hybrid DFT (HSE06) run on CaCu3Ga2Ru2O12 in C2/m finished: computed energy band gap = 1.23 eV
r2SCAN+U run on ZnPu2F8 in C2/m finished: magnitude of the Pu spin magnetic moment with spin-orbit coupling = 4.19 μB
DFT (r2SCAN) run on Cu3CoCr8Se16 in P-4m2 finished: formation energy per atom = -0.71 eV/atom
hybrid DFT (HSE06) run on Li4CeCu3F12 in Im-3 finished: computed energy band gap = 0.00 eV
r2SCAN shifted to the HSE06 gap + SOC run on CsK2Au3Bi2 in R-3m finished: refractive index in the long-wavelength limit = 3.37, ε_inf = 11.4, index of refraction at 589 nm = 4.17, Δn (long-wavelength limit) = 0.017, birefringence at a wavelength of 589 nm = 0.274, photon energy at which the direct absorption coefficient reaches 1 μm⁻¹ = 1.07 eV
DFT (r2SCAN) run on Mg6Pd5Bi in Immm finished: D(EF) = 0.29 per eV per atom
r2SCAN+U+rVV10 run on KTiVBr6 in C2/c finished: avg. spin mag. moment per Ti (own + induced) = 1 μB, avg. spin mag. moment per V (own + induced) = 3 μB
r2SCAN+rVV10 run on In2SnBi in Pmmn finished: reflectance at 450 nm = 82 %, reflectance at 550 nm = 80 %, reflectance at 633 nm = 80 %, reflectance at 650 nm = 80 %
r2SCAN+rVV10 run on C14H8Mn2MoN12 in P-1 finished: total magnetic moment per atom = 0.00 μB per atom
DFT (r2SCAN) run on LiSc(CO3)2 in R-3 finished: density of states effective mass for electrons = 3.4 mₑ, 300 K effective density of conduction-band states NC = 1.6e+20 cm^-3, spacing of the two lowest CBs = 0.42 eV, hole effective mass = 2.7 mₑ, effective hole mass for density of states calculations = 7.1 mₑ, effective DOS Nv (T = 300 K) = 4.7e+20 cm^-3
r2SCAN+rVV10 run on C15H15BrO3 in P21 finished: Bader partial charge averaged over C sites = 0.19 e, Bader partial charge averaged over H sites = 0.05 e, Bader partial charge averaged over O sites = -1.18 e, Bader partial charge averaged over Br sites = -0.08 e
r2SCAN+rVV10 run on CsHI3 in P-1 finished: number of 5p electrons per cesium atom in filled states = 6.0, mean energy of the filled cesium 5p states measured from the valence band edge = -7.44 eV, number of 1s electrons per hydrogen atom in filled states = 0.7, mean energy of the filled hydrogen 1s states measured from the valence band edge = -4.67 eV, number of 5p electrons per iodine atom in filled states = 5.3, mean energy of the filled iodine 5p states measured from the valence band edge = -1.34 eV
DFT (r2SCAN) run on Ru2Sb2O7 in Fd-3m finished: distance to the convex hull = 147 meV/atom, cohesive energy = 4.58 eV/atom, theoretical density = 7.24 g/cm^3, SOC-corrected formation energy = -1.159 eV/atom
DFT (r2SCAN) run on HfTa5Mn6 in Cmmm finished: volume-specific absorption cross-section σ_abs/V of a small sphere in H₂O (400–700 nm) = 6.8 μm²/μm³, volume-specific absorption cross-section σ_abs/V of a small sphere in H₂O (700–1350 nm) = 2.6 μm²/μm³
r2SCAN+rVV10 run on C11H14ClN3O3S in P-1 finished: me* at 11° from c = 3.7 mₑ, mn* at 12° to the bc-plane normal = 20 mₑ
DFT (r2SCAN) run on Ti3PtN in R-3c finished: reflectance at 450 nm = 45 %, reflectance at 550 nm = 48 %, reflectance at 633 nm = 49 %, reflectance at 650 nm = 50 %